hybrid DFT (HSE06) run on tetragonal Ba₂₄CrSn₇O₄₀ [I4̄, #82] finished: computed electronic band gap = 3.13 eV
DFT (r2SCAN) run on orthorhombic Ca₃Pb₂O₇ [Cmc2₁, #36] finished: compression modulus = 120 GPa
an optimally tuned hybrid (PBE-based) run on hexagonal KCuTe [P6₃/mmc, #194] finished: tuned short-range exact-exchange mixing parameter = 40.8 %, spatial spread of the Wannier orbital on which the hybrid functional is tuned = 3.13 Å²
HSEsol run on cubic PbMg₂₄Zn₇Te₃₂ [P4̄3m, #215] finished: computed electronic band gap = 1.90 eV
DFT (r2SCAN) run on monoclinic LaSeS [P2₁/c, #14] finished: average volume per atom = 24.6 Å3/atom
DFT (r2SCAN) run on orthorhombic Na₃CuO₂ [Ibam, #72] finished: ρ = 3.39 g cm⁻³, energy above the convex hull of competing phases = 7 meV per atom, cohesive energy = 3.37 eV per atom
band alignment in G0W0 (on r2SCAN's bands) run on monoclinic ordered Ga₀.₇₅Al₀.₂₅N(001) surface [Pm, #6] finished: quasiparticle ionisation energy (IE) from G_0W_0 = 7.19 eV, G0W0 electron affinity of the most stable surface = 3.07 eV
DFT (r2SCAN) run on L12 ScPd₃, spin polarisation off finished: formation energy per atom = -0.87 eV per atom